Simulation summary

r2SCAN with semicore states run on amorphous InGaZnO4, Ga atom (bonded to 5 O at 1.89 to 2.13 Å), defect-free, quenched sample 5 (remark: such values missed their lab check; a learned potential made the glass) finished: ⁷¹Ga QCC (C_Q) = -21.6 MHz